{"compound": "gas-phase reaction BH2I → BH2 + I", "method": "r2SCAN-D4//PBE0-D3(BJ)", "remark": "not checked against measurements", "bond dissociation enthalpy at 298 K [kJ/mol]": 351.0}
{"compound": "gas-phase reaction SeCl(SMe) → SeCl + SMe", "method": "ωB97M-V//PBE0-D3(BJ)", "remark": "not checked against measurements", "bond dissociation enthalpy at 298 K [kJ/mol]": 232.8, "Gibbs energy of reaction at 298 K and 1 bar [kJ/mol]": 191, "Gibbs energy of reaction at 500 K and 1 bar [kJ/mol]": 161, "Gibbs energy of reaction at 700 K and 1 bar [kJ/mol]": 132}
{"compound": "gas-phase reaction CoCl2(py) → CoCl2 + pyridine", "system": "py: pyridine", "method": "CCSD(T)//PBE0-D3(BJ)", "remark": "the program warned about an electronic state", "bond dissociation enthalpy at 298 K [kJ/mol]": 131.0}
{"compound": "gas-phase reaction TiCl4(C2H4) → TiCl4 + C2H4", "method": "CCSD(T)//PBE0-D3(BJ)", "remark": "not checked against measurements; a ligand is only loosely held", "bond dissociation enthalpy at 298 K [kJ/mol]": 6.2}
{"compound": "gas-phase reaction Bi(nPr)3 → Bi(nPr)2 + nPr", "method": "ωB97M-V//PBE0-D3(BJ)", "remark": "not checked against measurements", "bond dissociation enthalpy at 298 K [kJ/mol]": 201.0, "Gibbs energy of reaction at 298 K and 1 bar [kJ/mol]": 140, "Gibbs energy of reaction at 500 K and 1 bar [kJ/mol]": 97, "Gibbs energy of reaction at 700 K and 1 bar [kJ/mol]": 54}
{"compound": "gas-phase reaction V(NtBu)(NH2)3 → V(NtBu)(NH2)2 + NH2", "method": "PBE0-D3(BJ)", "remark": "not checked against measurements", "bond dissociation enthalpy at 298 K [kJ/mol]": 298.8, "reaction entropy at 298 K and 1 bar [J/(mol K)]": 178}
{"compound": "the gas-phase reaction BH2F → BH2 + F", "method": "CCSD(T)//PBE0-D3(BJ)", "remark": "not checked against measurements", "bond dissociation enthalpy at 298 K [kJ/mol]": 704.0}
{"compound": "the gas-phase reaction SiCl2(thf) → SiCl2 + THF", "system": "thf: tetrahydrofuran", "method": "ωB97M-V//PBE0-D3(BJ)", "remark": "not checked against measurements", "bond dissociation enthalpy at 298 K [kJ/mol]": 79.2, "Gibbs energy of reaction at 298 K and 1 bar [kJ/mol]": 29, "Gibbs energy of reaction at 500 K and 1 bar [kJ/mol]": -5, "Gibbs energy of reaction at 700 K and 1 bar [kJ/mol]": -39}
{"compound": "gas-phase reaction TiCl3(NEt2) → TiCl2(NEt2) + Cl", "method": "ωB97M(2)//PBE0-D3(BJ)", "bond dissociation enthalpy at 298 K [kJ/mol]": 413.1}
{"compound": "the gas-phase reaction Rh(allyl)(CO)2 → Rh(CO)2 + allyl", "method": "ωB97M-V//PBE0-D3(BJ)", "remark": "not checked against measurements", "bond dissociation enthalpy at 298 K [kJ/mol]": 320.7, "Gibbs energy of reaction at 298 K and 1 bar [kJ/mol]": 263, "Gibbs energy of reaction at 500 K and 1 bar [kJ/mol]": 223, "Gibbs energy of reaction at 700 K and 1 bar [kJ/mol]": 182}
{"compound": "gas-phase reaction Rh(EtCp)(chd) → Rh(EtCp) + chd", "system": "chd: 1,3-cyclohexadiene", "method": "PBE0-D3(BJ)", "remark": "not checked against measurements", "bond dissociation enthalpy at 298 K [kJ/mol]": 332.1, "reaction entropy at 298 K and 1 bar [J/(mol K)]": 220}
{"compound": "gas-phase reaction Ir(hfac)(C2H4)2 → Ir(hfac)(C2H4) + C2H4", "system": "hfac: hexafluoroacetylacetonato", "method": "r2SCAN-D4//PBE0-D3(BJ)", "remark": "not checked against measurements", "bond dissociation enthalpy at 298 K [kJ/mol]": 239.5}
{"compound": "gas-phase reaction In(NMe2)2(OH) → In(NMe2)(OH) + NMe2", "method": "CCSD(T)//PBE0-D3(BJ)", "remark": "not checked against measurements; the program warned about an electronic state", "bond dissociation enthalpy at 298 K [kJ/mol]": 232.4}
{"compound": "gas-phase reaction TaF5(AsH3) → TaF5 + AsH3", "method": "CCSD(T)//PBE0-D3(BJ)", "remark": "not checked against measurements", "bond dissociation enthalpy at 298 K [kJ/mol]": 43.8}
{"compound": "gas-phase reaction MgCl(OH) → MgCl + OH", "method": "ωB97M-V//PBE0-D3(BJ)", "remark": "not checked against measurements", "bond dissociation enthalpy at 298 K [kJ/mol]": 453.9, "Gibbs energy of reaction at 298 K and 1 bar [kJ/mol]": 415, "Gibbs energy of reaction at 500 K and 1 bar [kJ/mol]": 388, "Gibbs energy of reaction at 700 K and 1 bar [kJ/mol]": 362}
{"compound": "gas-phase reaction GeMe3(iPr-amd) → GeMe3 + iPr-amd", "system": "iPr-amd: N,N'-diisopropylacetamidinato", "method": "ωB97M-V//PBE0-D3(BJ)", "remark": "not checked against measurements", "bond dissociation enthalpy at 298 K [kJ/mol]": 319.6, "Gibbs energy of reaction at 298 K and 1 bar [kJ/mol]": 256, "Gibbs energy of reaction at 500 K and 1 bar [kJ/mol]": 212, "Gibbs energy of reaction at 700 K and 1 bar [kJ/mol]": 168}
{"compound": "gas-phase reaction BMe(OH)2 → BMe(OH) + OH", "method": "r2SCAN-D4//PBE0-D3(BJ)", "remark": "not checked against measurements", "bond dissociation enthalpy at 298 K [kJ/mol]": 591.6}
{"compound": "gas-phase reaction AlMe(NH2)2 → AlMe(NH2) + NH2", "method": "ωB97M(2)//PBE0-D3(BJ)", "remark": "not checked against measurements", "bond dissociation enthalpy at 298 K [kJ/mol]": 454.4}
{"compound": "gas-phase reaction SiF3(OSiMe3) → SiF3 + OSiMe3", "method": "ωB97M-V//PBE0-D3(BJ)", "remark": "not checked against measurements", "bond dissociation enthalpy at 298 K [kJ/mol]": 610.3, "Gibbs energy of reaction at 298 K and 1 bar [kJ/mol]": 558, "Gibbs energy of reaction at 500 K and 1 bar [kJ/mol]": 521, "Gibbs energy of reaction at 700 K and 1 bar [kJ/mol]": 483}
{"compound": "gas-phase reaction MoF5(NCO) → MoF5 + NCO", "method": "ωB97M(2)//PBE0-D3(BJ)", "remark": "not checked against measurements", "bond dissociation enthalpy at 298 K [kJ/mol]": 243.5}
{"compound": "gas-phase reaction WF5(OSiMe3) → WF5 + OSiMe3", "method": "CCSD(T)//PBE0-D3(BJ)", "remark": "not checked against measurements", "bond dissociation enthalpy at 298 K [kJ/mol]": 466.2}
{"compound": "gas-phase reaction SnCl2(OH)2 → SnCl2(OH) + OH", "method": "ωB97M-V//PBE0-D3(BJ)", "remark": "not checked against measurements", "bond dissociation enthalpy at 298 K [kJ/mol]": 357.7, "Gibbs energy of reaction at 298 K and 1 bar [kJ/mol]": 311, "Gibbs energy of reaction at 500 K and 1 bar [kJ/mol]": 279, "Gibbs energy of reaction at 700 K and 1 bar [kJ/mol]": 247}
{"compound": "gas-phase reaction Si(OH)3 → Si(OH)2 + OH", "method": "PBE0-D3(BJ)", "remark": "not checked against measurements", "bond dissociation enthalpy at 298 K [kJ/mol]": 335.6, "reaction entropy at 298 K and 1 bar [J/(mol K)]": 135}
{"compound": "gas-phase reaction SiH2(NHtBu)2 → SiH2(NHtBu) + NHtBu", "method": "ωB97M-V//PBE0-D3(BJ)", "remark": "not checked against measurements", "bond dissociation enthalpy at 298 K [kJ/mol]": 425.4, "Gibbs energy of reaction at 298 K and 1 bar [kJ/mol]": 363, "Gibbs energy of reaction at 500 K and 1 bar [kJ/mol]": 319, "Gibbs energy of reaction at 700 K and 1 bar [kJ/mol]": 274}
{"compound": "the gas-phase reaction Ru(OAc)2 → Ru(OAc) + OAc", "method": "r2SCAN-D4//PBE0-D3(BJ)", "remark": "not checked against measurements", "bond dissociation enthalpy at 298 K [kJ/mol]": 441.6}
{"compound": "the gas-phase reaction Co(SiCl3)(CO)4 → Co(SiCl3)(CO)3 + CO", "method": "r2SCAN-D4//PBE0-D3(BJ)", "remark": "this method missed its lab check; a ground state's spin is unsure", "bond dissociation enthalpy at 298 K [kJ/mol]": 168.6}
{"compound": "the gas-phase reaction Hf(OMe)4(NHMe2) → Hf(OMe)4 + HNMe2", "method": "r2SCAN-D4//PBE0-D3(BJ)", "remark": "not checked against measurements", "bond dissociation enthalpy at 298 K [kJ/mol]": 74.2}
{"compound": "gas-phase reaction ZrBr → Zr + Br", "method": "ωB97M(2)//PBE0-D3(BJ)", "remark": "not checked against measurements; spin-orbit coupling is treated only roughly; a ground state's spin is unsure", "bond dissociation enthalpy at 298 K [kJ/mol]": 390.4}
{"compound": "the gas-phase reaction ZrI → Zr + I", "method": "ωB97M(2)//PBE0-D3(BJ)", "remark": "not checked against measurements; spin-orbit coupling is treated only roughly; a ground state's spin is unsure", "bond dissociation enthalpy at 298 K [kJ/mol]": 314.6}
{"compound": "gas-phase reaction Al(NMe2)3 → Al(NMe2)2 + NMe2", "method": "ωB97M(2)//PBE0-D3(BJ)", "remark": "not checked against measurements", "bond dissociation enthalpy at 298 K [kJ/mol]": 390.4}
{"compound": "gas-phase reaction RhCp(C4H6) → RhCp + butadiene", "system": "C4H6: butadiene", "method": "ωB97M-V//PBE0-D3(BJ)", "remark": "not checked against measurements; unsure, as CCSD(T) disagrees", "bond dissociation enthalpy at 298 K [kJ/mol]": 305.1, "Gibbs energy of reaction at 298 K and 1 bar [kJ/mol]": 245, "Gibbs energy of reaction at 500 K and 1 bar [kJ/mol]": 203, "Gibbs energy of reaction at 700 K and 1 bar [kJ/mol]": 162}
{"compound": "the gas-phase reaction AlBr3(SMe2) → AlBr3 + Me2S", "method": "ωB97M(2)//PBE0-D3(BJ)", "remark": "this method missed its lab check", "bond dissociation enthalpy at 298 K [kJ/mol]": 120.4}